Compound; Space group; Case; Method; Remark; Result
Ir3Zn; P6_3/mmc, no. 194; (10-10) face; DFT-r2SCAN; -; r²SCAN adsorption energy of H -0.543 eV
HfCoAs; P4/nmm, no. 129; (001) face, slab: large; DFT-r2SCAN; -; "r²SCAN adsorption energy of H -0.33 eV; adsorption energy of OH calculated with the r²SCAN functional -1.948 eV; r2SCAN adsorption energy of H relative to that of OH 1.62 eV"
T2-phase Ta5GeB2; -; (001) face; DFT-r2SCAN; -; "r²SCAN adsorption energy of H -1.31 eV; adsorption energy of OH calculated with the r²SCAN functional -2.652 eV; r2SCAN adsorption energy of H relative to that of OH 1.34 eV"
Er3Ni6Si2; Im-3m; (110) surface; DFT-r2SCAN; -; "r²SCAN adsorption energy of H -1.418 eV; adsorption energy of CO calculated with the r²SCAN functional -2.53 eV; r2SCAN adsorption energy of H relative to that of CO 1.11 eV"
Mn7AuN2; P4/mmm, no. 123; (001) face; DFT-r2SCAN; -; "r²SCAN adsorption energy of H -0.20 eV; r²SCAN adsorption energy of N -1.17 eV; r2SCAN adsorption energy of H relative to that of N 0.97 eV"
Ba2Pd; Pnma, no. 62; (001) face; DFT-r2SCAN; -; "r²SCAN adsorption energy of H -0.65 eV; r²SCAN adsorption energy of O -2.66 eV; r2SCAN adsorption energy of H relative to that of O 2.01 eV"
SrCu4Si; Cmmm, no. 65; -; DFT-r2SCAN; −0.77 eV and −0.65 eV on other faces; r²SCAN adsorption energy of H -0.23 eV
TiCrC2; P6_3/mmc, no. 194; (10-10) face; DFT-r2SCAN; -; "r²SCAN adsorption energy of H -0.15 eV; r²SCAN adsorption energy of N -0.29 eV; r2SCAN adsorption energy of H relative to that of N 0.139 eV"
LaCuIn; P-62m, no. 189; (11-21) face; DFT-r2SCAN; -; r²SCAN adsorption energy of H -0.864 eV
Pd20Zn3P6; Fm-3m; (111) surface, slab: large; DFT-r2SCAN; -; "r²SCAN adsorption energy of H -0.36 eV; r²SCAN adsorption energy of S -1.593 eV; r2SCAN adsorption energy of H relative to that of S 1.24 eV"
Ta3GaSi; Pmc2_1, no. 26; (121) face, slab: large; DFT-r2SCAN; -; "r²SCAN adsorption energy of H -1.23 eV; adsorption energy of OH calculated with the r²SCAN functional -2.197 eV; r2SCAN adsorption energy of H relative to that of OH 0.97 eV"
BaCuSb; P6_3/mmc, no. 194; -; DFT-r2SCAN; −0.40 eV on another face; r²SCAN adsorption energy of H -0.719 eV
Ti3ZnN; Pm-3m, no. 221; (100) face, slab: large; DFT-r2SCAN; -; r²SCAN adsorption energy of H -0.925 eV
Pd5Se2; C2/c, no. 15; -; DFT-r2SCAN; -; r²SCAN adsorption energy of H -0.39 eV
Mn2CoAl; F-43m, no. 216; (110) face; DFT-r2SCAN; -; "r²SCAN adsorption energy of H -0.72 eV; r²SCAN adsorption energy of S -2.57 eV; r2SCAN adsorption energy of H relative to that of S 1.84 eV"
HfNiBi; F-43m; (110) surface, slab: large; DFT-r2SCAN; -; r²SCAN adsorption energy of H -1.131 eV